Simulation summary

yttrium titanium nitride (Y₅TiN₆) (C2/m), (0 1 0) surface, 15.1 Å thick film by DFT (LDA) (remark: doubtful: it includes the strain energy of another functional's geometry) → surface energy σ 2.2 J/m2
Pb4 S3 Se1 (P2₁/m) by DFT-PBEsol → VRH shear modulus G 32.15 GPa, Young's modulus (Voigt–Reuss–Hill average) 81.43 GPa, Poisson's ratio (Hill) 0.267, longitudinal sound velocity v_l (polycrystalline) 3.577 km s⁻¹, transverse elastic wave velocity in the polycrystal 2.018 km s⁻¹
N2 Nb1 O4 Sr2 Ta1 (I4) by DFT-PBEsol → bulk modulus B_0 143 GPa
YSc2Ni3 (P4/mmm), (110) surface, 4.5 Å film by DFT (LDA) → electron work function 3.2 eV
Sn2HgBi2 (P-1), (100) surface, 17.6 Å film by DFT-HSE06 → electron work function 4.1 eV
Pb4 S1 Se4 Sn1 (R3m), (11-20) surface, 6.4 Å thick film by TASK → E_vac − E_VBM 4.4 eV
cesium scandium silver fluoride (Cs₂ScAgF₆) (Fm-3m), neutral Ag-on-Sc antisite, vs. pure elements, 40 atoms/cell by DFT-PBEsol → E_f 10.8 eV
silver tin selenide (Ag₄Sn₂Se₅) (R-3m) by DFT-PBEsol → C33 91.11 GPa, C44 9.69 GPa, Poisson's ratio (Hill) 0.413, longitudinal sound velocity v_l (polycrystalline) 3.354 km s⁻¹, transverse elastic wave velocity in the polycrystal 1.294 km s⁻¹, Debye temperature derived from elastic moduli 150.7 K
iridium platinum germanide (IrPtGe₄) (I4₁/amd) by DFT-r2SCAN → a 5.952 angstrom, lattice parameter c 11.91 angstrom, density 10.67 g cm⁻³, mean nearest-neighbour distance 2.566 angstrom, separation of the closest pair of atoms 2.560 angstrom
manganese zinc nitride (Mn₄ZnN₃) (P6₃/mmc) by DFT-PBEsol → density of states within about 0.4 eV of the Fermi energy 0.608 states/eV per atom, spin polarisation near the Fermi level -20.53 %, highest spin magnetic moment among all atomic sites 2.251 μ_B
La-Sc-In compound LaScIn (P4/nmm), Zn atom occupying an In lattice site, 1 of 8 replaced by DFT-r2SCAN → a 4.827 angstrom, lattice parameter c 7.644 angstrom, average distance from the impurity site to the 9 nearest atoms 3.175 angstrom, change in cell volume per atom -1.509 %
zirconium molybdenum oxide (ZrMo₂O₈) (C2/m) by DFT-HSE06 → strong-absorption onset (α = 10 μm⁻¹) 4.527 eV, reflectance at 589 nm 13.11 %, real refractive index (589 nm) 2.135, Im(ñ) at 589 nm 0.000, real refractive index (193 nm) 1.926, Im(ñ) at 193 nm 1.071
strontium tin fluoride (SrSnF₆) (Fm-3m), (0 0 1) surface, 13.1 Å thick film by DFT-HSE06 → mean nearest-neighbour distance 2.016 angstrom, geometric slab thickness excluding atomic radii 12.67 angstrom, separation of the closest pair of atoms 1.908 angstrom
Y-Rh-Pd-In compound YRhPdIn (F-43m), Ir atom occupying a Rh lattice site, 1 of 8 replaced by DFT-HSE06 → substitution energy 0.5 eV
tantalum molybdenum silicide (TaMoSi) (P-62m) by DFT-r2SCAN → cell volume per atom 15 A^3/atom
gold tin bismuth antimonide (Au₃Sn₃Bi₂Sb) (P1) by MACE-MPA-0 (machine-learned potential) → transverse elastic wave velocity in the polycrystal 0.920 km s⁻¹, Debye temperature derived from elastic moduli 103.4 K
Fe-Rh-Al compound FeRh₂Al₈, (001) surface slab, slab thickness of about 11 Å, surface indexed in the ordered cell by SCAN+rVV10 (remark: not the ground state; doubtful) → electron work function 4.7 eV
Nb3Mo3CuAl (R3), Pt substituting for Cu, 1 in 4 by DFT-PBEsol → substitution energy -1.9 eV
Co2ZrSi2 (I4/mmm), As substituting for Si, 1 in 10 by DFT-PBEsol → substitution energy 0.6 eV
V-Sn compound V₂Sn (I4/mmm), (1 1 0) surface, 4.6 Å thick film by DFT-r2SCAN → surface energy σ 1.4 J/m2
delafossite AgInO₂ (R-3m), P atom occupying an In lattice site, 1 of 7 replaced by DFT-HSE06 (remark: doubtful: it includes the strain energy of another functional's geometry) → substitution energy 1.5 eV
Rh-Al compound RhAl₈ (I4/mmm), (1 0 0) surface, 12.6 Å thick film by WC → computed energy gap 0.0 eV
perovskite CsCaH3 (Pm-3m) by HSEsol → hole effective mass m_h* harmonically averaged over directions 0.812 mₑ, VRH shear modulus G 21.51 GPa, Young's modulus (Voigt–Reuss–Hill average) 50.55 GPa, C11 55.35 GPa, C12 11.18 GPa, C44 21.14 GPa
copper zinc bromide (Cu₂ZnBr₄) (I-42m) by DFT-HSE06 → computed energy gap 2.9 eV
HfAg3 (P4/nmm), (100) surface, 9.6 Å film by DFT-r2SCAN → electron work function 3.7 eV
Cs2CuAuI6 (I4/mmm) by DFT-r2SCAN → a 8.276 angstrom, lattice parameter c 12.08 angstrom
rock salt InP by optB86b-vdW → density of states within about 0.4 eV of the Fermi energy 0.523 states/eV per atom
Co-Ga-Al compound Co₄Ga₃Al (P4/mmm), (1 1 0) surface, 6.0 Å thick film by HISS (remark: doubtful: it includes the strain energy of another functional's geometry) → surface energy σ 2.1 J/m2
NaCN4H3O (Pmma), sheet, 2 layers by DFT-r2SCAN → computed direct gap E_g,dir 5.208 eV
B3 N1 P2 (Cmcm) by r2SCAN+rVV10 → density 2.219 g cm⁻³, mean nearest-neighbour distance 1.590 angstrom, a 8.932 angstrom, lattice constant b 5.149 angstrom, lattice parameter c 7.054 angstrom, avg. distance from N to its 3 NNs 1.456 angstrom
Al2 Ga3 P3 Sb2 (R3m), (11-20) surface, 4.0 Å thick film by DFT-r2SCAN → E_vac − E_CBM 3.6 eV
Ni-Yb compound NiYb, (010) surface slab, thickness ≈ 10 Å, Pt substituted for the outermost Ni by DFT-PBEsol (remark: doubtful: the average over energy may be far from the value at the Fermi level itself, and can even change the other way) → density of states within about 0.2 eV of the Fermi energy 7.930 states/eV per atom, spin polarisation near the Fermi level -44.46 %